At the GGA-PBEsol level, Au2CuSn in R3m, No. 160 (-1% biaxial strain in the (10-10) plane) (remark: without LO-TO splitting) shows a highest-frequency Γ mode without LO–TO splitting of 192 cm⁻¹.

According to PET-OMat-S (machine-learned potential), V4SiC2S in P-6m2 (remark: without LO-TO splitting) has a highest-frequency Γ mode without LO–TO splitting of 657 cm⁻¹.

According to PET-MAD-S 1.6 (machine-learned potential), CuBiOTe in P4/nmm, No. 129 (-1.5% uniaxial strain along [100]) (remark: without LO-TO splitting) has a highest-frequency Γ mode without LO–TO splitting of 390 cm⁻¹.

According to HSE, VPd2Pt in P4/mmm (-2.4% biaxial strain in the (100) plane, other dimensions held) (remark: without LO-TO splitting) has a highest-frequency Γ mode without LO–TO splitting of 243 cm⁻¹.

At the HSE level, Cs2TlInBr4 in P2/m, No. 10 (remark: without LO-TO splitting) shows a highest-frequency Γ mode without LO–TO splitting of 86 cm⁻¹.

According to GGA-PBEsol, WGeSi in C2/c (remark: without LO-TO splitting) has a highest-frequency Γ mode without LO–TO splitting of 356 cm⁻¹.

According to r²SCAN, Co2SbAsTe2 in P21, No. 4 (remark: without LO-TO splitting) has a highest-frequency Γ mode without LO–TO splitting of 273 cm⁻¹.

At the GGA-PBEsol level, Ru2GeSn in P4/mmm, No. 123 (remark: without LO-TO splitting) shows a highest-frequency Γ mode without LO–TO splitting of 251 cm⁻¹.

According to PET-OMat-S (machine-learned potential), Cd4STe3 in P3m1, No. 156 (remark: without LO-TO splitting) has a highest-frequency Γ mode without LO–TO splitting of 251 cm⁻¹.

According to PET-OMat-S (machine-learned potential), MoAl2Cu in Pmmm (remark: without LO-TO splitting) has a highest-frequency Γ mode without LO–TO splitting of 307 cm⁻¹.

At the MACE-MPA-0 (machine-learned potential) level, CsGeSbI6 in P312, No. 149 (at 2 GPa) (remark: without LO-TO splitting) shows a highest-frequency Γ mode without LO–TO splitting of 168 cm⁻¹.

According to GFN1-xTB (tight binding), hcp Ir in P63/mmc, No. 194 (+1.2% biaxial strain in the (11-20) plane) (remark: without LO-TO splitting) has a highest-frequency Γ mode without LO–TO splitting of 92 cm⁻¹.

At the Stillinger-Weber (force field) level, Cd4ZnSe5 in I-4m2 (remark: without LO-TO splitting) shows a highest-frequency Γ mode without LO–TO splitting of 306 cm⁻¹.

At the HSE level, BaNi3 in R-3m, No. 166 (remark: without LO-TO splitting) shows a highest-frequency Γ mode without LO–TO splitting of 149 cm⁻¹.

At the GGA-PBEsol level, Cu2ZnY2Se5 in Cm (on the lattice of Cu2ZnIn2Se5) (remark: without LO-TO splitting) shows a highest-frequency Γ mode without LO–TO splitting of 257 cm⁻¹.

According to r2SCAN+D3(BJ), BeZn4STe4 in I-4, No. 82 (remark: without LO-TO splitting) has a highest-frequency Γ mode without LO–TO splitting of 452 cm⁻¹.

According to GGA-PBEsol, Ti3Zr3Au2 in R32 (remark: without LO-TO splitting) has a highest-frequency Γ mode without LO–TO splitting of 279 cm⁻¹.

At the r²SCAN level, TiHfGaAl in Pmmm, No. 47 (remark: without LO-TO splitting) shows a highest-frequency Γ mode without LO–TO splitting of 314 cm⁻¹.

According to HSE, SrGe2Bi in P4/mmm, No. 123 (remark: without LO-TO splitting) has a highest-frequency Γ mode without LO–TO splitting of 161 cm⁻¹.

According to sX-LDA, H in P63/mmc, No. 194 (at 4 GPa) (remark: without LO-TO splitting) has a highest-frequency Γ mode without LO–TO splitting of 4520 cm⁻¹.

According to vdW-DF2, CaAg2Se2 in P-3m1 (remark: without LO-TO splitting) has a highest-frequency Γ mode without LO–TO splitting of 168 cm⁻¹.

According to GGA-PBEsol, Ir2PdAl3 in P4/mmm, No. 123 (remark: without LO-TO splitting) has a highest-frequency Γ mode without LO–TO splitting of 416 cm⁻¹.

At the r²SCAN level, TaVPd2Al2 in P-4m2, No. 115 (remark: without LO-TO splitting) shows a highest-frequency Γ mode without LO–TO splitting of 325 cm⁻¹.

At the HSE level, In3Al2N5 in I-4m2 (remark: without LO-TO splitting) shows a highest-frequency Γ mode without LO–TO splitting of 720 cm⁻¹.